With DFT-r2SCAN, we obtain for the point defect C_N in CoNi2AuN in P2/m, monoclinic (sublattice concentration 1/6) a DOS within ~0.4 eV of EF of 0.714 states/eV per atom, a spin polarization P close to the Fermi level of -47.14 %, a M_tot per cell of 14.2 μB and a maximum site-projected spin moment of 1.821 μB.
Calculations on the neutral point defect Te_Ti (7-fold site) in Ti2Te3 in R-3, rhombohedral (simulation box of 30 atoms) with DFT-PBEsol yield a DOS within ~0.4 eV of EF of 0.754 states/eV per atom.
With DFT-HSE06, we obtain for Pt3Cu16Au2Zn3 in C2, monoclinic (far configuration) a DOS within ~0.4 eV of EF of 0.253 states/eV per atom.
Calculations on the neutral point defect N_i in Mg3Pt12Ag in P4/mmm, tetragonal (simulation box of 32 atoms) with DFT-r2SCAN yield a DOS within ~0.4 eV of EF of 0.686 states/eV per atom.
Calculations on SrZn5 in P6/mmm, hexagonal with HSEsol yield a DOS within ~0.4 eV of EF of 0.330 states/eV per atom.
Calculations on the point defect Pb_Mg in Mg2LaPd in Cmcm, orthorhombic (sublattice concentration 1/12) with sX-LDA yield a DOS within ~0.4 eV of EF of 0.500 states/eV per atom.
Calculations on Hf3Zr2TiN6 in P-3m1, trigonal with r²SCAN+D3(BJ) yield a DOS within ~0.4 eV of EF of 0.317 states/eV per atom.
With DFT-HSE06, we obtain for the point defect Mg_Sr in Sr2PdAg in P4/mmm, tetragonal (sublattice concentration 1/16) a DOS within ~0.4 eV of EF of 0.390 states/eV per atom.
With DFT-PBEsol, we obtain for As substituting for N (next to 5 Ta) in Ta5MoN6 in P31m (1 in 18) a DOS within ~0.4 eV of EF of 0.316 states/eV per atom.
With DFT-PBEsol, we obtain for the neutral point defect P_C (next to 3 Ti and 3 V) in Ti3VC2P2 in P3m1, trigonal (simulation box of 32 atoms) a DOS within ~0.4 eV of EF of 0.413 states/eV per atom.
With MS-PBEl, we obtain for the neutral point defect Ag_Pb in Cs2AgPbCl6 in I4/m, tetragonal (simulation box of 40 atoms) a DOS within ~0.4 eV of EF of 0.212 states/eV per atom.
Calculations on the neutral point defect V_Ta (site 6 of 7) in Ta7NbN4 in P3m1, trigonal (simulation box of 48 atoms) with DFT-HSE06 yield a DOS within ~0.4 eV of EF of 0.347 states/eV per atom.
With HISS, we obtain for Co-site Na in L10 PtCo (substituted fraction x = 1/16) a DOS within ~0.4 eV of EF of 0.320 states/eV per atom, a spin polarization P close to the Fermi level of -39.70 %, a M_tot per cell of 38.38 μB and a maximum site-projected spin moment of 2.464 μB.
Calculations on the point defect Si_Ga in a sheet of Mn2Ga2Se5 (doped with 25% silicon) with optB86b-vdW (remark: not the ground state) yield a DOS within ~0.4 eV of EF of 0.321 states/eV per atom, a spin polarization P close to the Fermi level of -12.52 %, a M_tot per cell of 19.14 μB and a maximum site-projected spin moment of 4.241 μB.
Calculations on Ti substituting for Zr (13-fold site) in Zr6FeSb2 in P-62m (8.33% Ti) with DFT-PBEsol yield a DOS within ~0.4 eV of EF of 0.962 states/eV per atom.
With mTASK, we obtain for TaNbSi2P2 in P4mm, tetragonal a DOS within ~0.4 eV of EF of 0.187 states/eV per atom.
With DFT-HSE06, we obtain for NbV5 in P2/m a DOS within ~0.4 eV of EF of 1.140 states/eV per atom.
With DFT-r2SCAN, we obtain for Ti2Nb2MoNi in P4mm, tetragonal a DOS within ~0.4 eV of EF of 1.026 states/eV per atom and a mixing enthalpy with respect to P4/mmm Ti4MoNi and P4/mmm Nb4MoNi of -22.94 meV atom⁻¹.
With mBEEF, we obtain for the neutral point defect Nb_Ca (site 1 of 2) in Ca4HfNb3N8 in R-3m, rhombohedral (simulation box of 32 atoms) a DOS within ~0.4 eV of EF of 0.326 states/eV per atom.
Calculations on the point defect Ag_Ni in ZrIr2Ni in P4/mmm, tetragonal (sublattice concentration 1/8) with DFT-PBEsol yield a DOS within ~0.4 eV of EF of 0.774 states/eV per atom.
With DFT-r2SCAN, we obtain for the neutral point defect V_W in Ta2WCN2 in P1, triclinic (simulation box of 36 atoms) a DOS within ~0.4 eV of EF of 0.216 states/eV per atom.
Calculations on HfIn7Bi8 in C2, monoclinic (far configuration) with vdW-DF-cx yield a DOS within ~0.4 eV of EF of 0.492 states/eV per atom.
With r²SCAN+SOC, we obtain for W2TiSi2C5 in R3m, rhombohedral a DOS within ~0.4 eV of EF of 0.361 states/eV per atom.
With BLYP, we obtain for the neutral point defect Al_Y in YNi4GaAl2 in R-3m, rhombohedral (simulation box of 32 atoms) (remark: doubtful: the average over energy may be far from the value at the Fermi level itself, and can even change the other way) a DOS within ~0.4 eV of EF of 0.491 states/eV per atom.
Calculations on a neutral V vacancy in VCu5Al2 in Pmmm (32-atom cell) with DFT-HSE06 yield a DOS within ~0.4 eV of EF of 0.221 states/eV per atom, a spin polarization P close to the Fermi level of -4.45 %, a M_tot per cell of 2.611 μB and a maximum site-projected spin moment of 2.442 μB.
With DFT (LDA), we obtain for Zr2Pd2Cu2GaAl in P-4m2, tetragonal a DOS within ~0.4 eV of EF of 0.422 states/eV per atom.
Calculations on the point defect Sn_Sb (site 1 of 2) in In6NPSb4 in Pmm2, orthorhombic (sublattice concentration 1/8) with DFT-r2SCAN yield a DOS within ~0.4 eV of EF of 0.160 states/eV per atom.
Calculations on the point defect Re_Co in L12 CoPt3 (sublattice concentration 1/8) with DFT-PBEsol yield a DOS within ~0.4 eV of EF of 1.313 states/eV per atom, a spin polarization P close to the Fermi level of -41.09 %, a M_tot per cell of 19.85 μB and a maximum site-projected spin moment of 2.052 μB.
With HISS, we obtain for the point defect In_Sn in U2Ir2Sn in P4/mbm, tetragonal (doped with 25% indium) a DOS within ~0.4 eV of EF of 0.435 states/eV per atom, a spin polarization P close to the Fermi level of 12.05 % and a maximum site-projected spin moment of 1.922 μB.
Calculations on the point defect Cu_Fe (next to 8 Fe) in Mn7Fe9 in Pm-3m, cubic (sublattice concentration 1/18) with DFT-r2SCAN yield a DOS within ~0.4 eV of EF of 1.038 states/eV per atom, a spin polarization P close to the Fermi level of 32.03 %, a M_tot per cell of 56.34 μB and a maximum site-projected spin moment of 2.499 μB.
Calculations on MgScTi4Co6 in I4/mmm with rVV10 yield a DOS within ~0.4 eV of EF of 0.692 states/eV per atom, a spin polarization P close to the Fermi level of 31.01 %, a maximum site-projected spin moment of 0.849 μB and a mixing enthalpy with respect to P4/mmm ScTi2Co3 and P4/mmm MgTi2Co3 of -12.19 meV atom⁻¹.
With WC, we obtain for the point defect Cu_Sn in NiAs-type PtSn in P6_3/mmc, hexagonal (sublattice concentration 1/16) a DOS within ~0.4 eV of EF of 0.367 states/eV per atom.